Calculated properties

| compound | space group | system | functional | remark | result |
|---|---|---|---|---|---|
| silicon carbodiimide nitride | Aea2, orthorhombic | $\mathrm{F_{N}}$, on the 8b site with 1 C neighbours at a mean 1.21 Å | DD-RSH-CAM | the carriers may be the host's own; a charge may not be stable | E(0/+2) - E$_{VBM}$ 0.58 eV; E$_{CBM}$ - E(0/+2) 6.89 eV |
| anatase titanium dioxide | - | $\mathrm{Cu_{Ti}}$, charge 0, spin 3/2, about C2v symmetry, nucleus: Ti with 6 O at 1.88 to 1.98 Å, 3.75 Å from the atom with the most spin, mean of 2 alike | r2SCAN on HSE06 geometries | not checked against measurements; a lower, rearranged state exists | e²qQ/h of ⁴⁷Ti -7.58 MHz |
| InGaZnO$_4$ in the amorphous state | - | O atom (bonded to 1 In, 1 Ga and 1 Zn; 3.12 Å from the defect) at an O vacancy (charge 0; the missing O was bonded to 1 In and 3 Zn; nearest metals In at 1.6 Å, Zn at 1.8 Å, Zn at 2.2 Å, Zn at 2.6 Å and In at 3.2 Å) | HSE06 on r2SCAN geometries | such values missed their lab check; a learned potential made the glass | ¹⁷O C_Q 4.93 MHz |
| electron-induced dipolar dissociation of gaseous ReOF$_3$ into F⁻ and ReOF$_2$⁺ | - | - | ωB97M-V//ωB97X-D3(BJ) | not checked against measurements; a ground state's spin is unsure | thermodynamic threshold (T = 0 K) 10.40 eV |
| gas-phase dissociation InCl2(OtBu)⁻ → InCl2 + OtBu⁻ | - | - | ωB97M-V//ωB97X-D3(BJ) | not checked against measurements | energy of dissociation at 0 K 3.34 eV |
| surface reaction HN(CH$_3$)$_2$* → CH$_3$NHCH$_2$* + H* on the Si-terminated MnP-type RhSi(011) surface (axes b < a < c) | - | - | rev-vdW-DF2 | this method missed its lab check | forward activation barrier from the adsorbed reactant 1.41 eV; saddle-point energy with respect to the gaseous reactant -0.19 eV |
| Ga2 Mg1 | P6$_3$/mmc, hexagonal | r2SCAN structure | PBEsol + Boltzmann transport with a constant mean free path | not checked against measurements | transverse orbital magnetoresistance ratio averaged over three axes for field times mean free path of 100 T nm 2.3 %; transverse orbital magnetoresistance ratio averaged over three axes for field times mean free path of 1000 T nm 58 %; relative resistivity change from orbital motion in a longitudinal magnetic field, averaged over three axes at Bℓ = 100 T nm 0.81 %; relative resistivity change from orbital motion in a longitudinal magnetic field, averaged over three axes at Bℓ = 1000 T nm 13 % |
| amorphous Ga2O3 | - | Ga atom (bonded to 4 O and 1 H; to 6 O without the defect; 1.90 Å from the defect) at an O vacancy holding one H (charge -1; as H on metal; the missing O was bonded to 4 Ga; nearest metals Ga at 1.2 Å, Ga at 1.5 Å, Ga at 3.2 Å, Ga at 3.4 Å and Ga at 3.4 Å) | HSE06 on r2SCAN geometries | such values missed their lab check; a learned potential made the glass; metals trap two of the electrons, and in HSE06 such forms are almost never as stable as charge +1; the sign means little, as η is near 1 | ⁷¹Ga C_Q -19.6 MHz |
| gas-phase electron-impact dissociative ionization e + TiF(NH$_2$) → TiF⁺ + NH$_2$ + 2e | - | - | ωB97M-V//ωB97X-D3(BJ) | not checked against measurements | thermodynamic threshold (T = 0 K) 10.82 eV |
| gas-phase reaction PH3 → PH2 + H | - | - | PBE0-D3(BJ) | - | interatomic distance from phosphorus to the hydrogen atom of the leaving ligand in the reactant 1.419 Å; total Wiberg-Mayer bond order to the dissociating ligand 1.00; relaxed force constant of the breaking bond 334 N/m; Bader charge of the leaving ligand in the reactant -0.50 e; vertical electronic dissociation energy (unrelaxed fragments) 353 kJ mol⁻¹ |
| clean Ge(001)-(2×1) apart from the reaction site | - | reaction SiH2Cl* → SiH2* + Cl* (decomposition of an adsorbed fragment; the group's Cl moves to a surface Ge atom that is three or more bonds from its site, and its Si atom bonds to a surface Ge atom that is two bonds from its site) at the two atoms of one dimer (Ge-SiH2Cl and Ge-Cl), 2.56 nm² cell | r2SCAN+rVV10 | a state with two lone dangling bonds may have a lower, spin-polarized form; other bonds change too | interatomic distance of the newly created Cl-Ge bond in the reaction product 2.20 Å; interatomic distance of the newly created Si-Ge bond in the reaction product 2.45 Å |
| Ru/Mo(211) (single adatom) | - | - | r2SCAN+rVV10 | the program warned about an electronic state; the slab's magnetism may be an artefact | energy change on exchange with a surface atom 0.432 eV |
| monoclinic β polymorph of Ga$_2$O$_3$ (C2/m) with Ga-site Ti doping (site fraction 4.17%, dopant density 1.6×10²¹/cm³) | - | periodic array of neutral dopants, site beside 6 O, at the undoped r2SCAN lattice, site symmetry m, no spin-orbit coupling | TASK on r2SCAN geometries | not checked against measurements; one dopant per cell can't show mixed charge states | number of delocalized host-band carriers per dopant atom 0.00 |
| P21/c-phase ZrO$_2$ with 12.5% of the cation sites taken by V and 6.25% of the anion sites taken by N | - | stress-free, one quasi-random Zr28V4O60N4 cell | r2SCAN+rVV10 | - | Bader charge of V (average) 2.19 e; Bader charge of Zr (average) 2.67 e; Bader charge of O (average) -1.31 e; Bader charge of N (average) -1.21 e |
| a-In-Zn-O (cation ratio In:Zn = 1:1) | - | O atom (bonded to 2 In and 1 Zn; 3.16 Å from the defect) at interstitial H (charge +1; as a hydroxyl; nearest metals Zn at 2.4 Å, In at 2.5 Å, Zn at 2.6 Å, In at 2.6 Å and In at 2.7 Å) | r²SCAN | not checked against measurements; a learned potential made the glass; without the cell's charged background, about 0.2 eV higher per unit of positive charge; with the core hole its sign may differ | initial-state chemical shift of the O 1s binding energy from its mean in the defect-free film -0.53 eV; initial-state chemical shift of the O 1s XPS binding energy from the same atom's defect-free value 0.00 eV |
| amorphous oxide with a metal composition of In:Ga:Zn = 2:1:3 | - | In atom (bonded to 5 O; to 6 O without the defect; 2.38 Å from the defect) at an O vacancy (charge +2; the missing O was bonded to 1 In and 2 Zn; nearest metals Zn at 2.2 Å, Zn at 2.3 Å, In at 2.4 Å, Zn at 3.1 Å and In at 3.1 Å) | HSE06 on r2SCAN geometries | such values missed their lab check, which had only other elements; a learned potential made the glass | nuclear quadrupole interaction constant C_Q(¹¹⁵In) -342 MHz |